First-principles data

With r2SCAN+rVV10, we obtain for HfTa2Sb (hafnium tantalum antimonide) in P42/mmc, #131 a magnetization M of 0.00 μB/atom.
Calculations on ordered Cd0.5Zn0.5Sb2 in P212121, #19 with r2SCAN+rVV10 yield a magnetization M of 0.00 μB/atom.
With r2SCANh, we obtain for Pb4Sn2VSbO13 in P21, #4 a magnetization M of 0.00 μB/atom.
Calculations on CdGa4ON4 in R3m with r²SCAN yield a magnetization M of 0.00 μB/atom.
Calculations on CuS2 in R3m with rev-vdW-DF2 yield a magnetization M of 0.00 μB/atom.
With r²SCAN, we obtain for PbLa3Pd3AuO10 in Pm, #6 a magnetization M of 0.00 μB/atom.
With r²SCAN, we obtain for ScRu2Si2 (scandium ruthenium silicide) in I4/mmm, #139 a magnetization M of 0.00 μB/atom.
With r2SCAN+rVV10, we obtain for Cs10Hf5O2F30 in C2/m a magnetization M of 0.00 μB/atom.
With HSE06, we obtain for MgBe2O3 (magnesium beryllium oxide) in Pbcn, #60 a magnetization M of 0.00 μB/atom.
Calculations on NaSc2Se3 (sodium scandium selenide) in P-3m1, #164 with r²SCAN yield a magnetization M of 0.00 μB/atom.
With HSE06, we obtain for YAuTe2 (yttrium gold telluride) in P3m1, #156 a magnetization M of 0.00 μB/atom.
With r2SCAN+rVV10, we obtain for RbNaNb2Se4 (rubidium sodium niobium selenide) in P21/m, #11 a magnetization M of 0.00 μB/atom.
Calculations on VBO4 in P-43n, #218 with r²SCAN yield a magnetization M of 0.00 μB/atom.
With r2SCAN+U, we obtain for Nb3V3O8 (niobium vanadium oxide) in Cm, #8 a magnetization M of 0.00 μB/atom.
With r2SCAN+rVV10, we obtain for Tl2GaAlTe4 (thallium gallium aluminum telluride) in I-42m, #121 a magnetization M of 0.00 μB/atom.
With r2SCAN+rVV10, we obtain for K10Cd4Si4O17 in R3c, #161 a magnetization M of 0.00 μB/atom.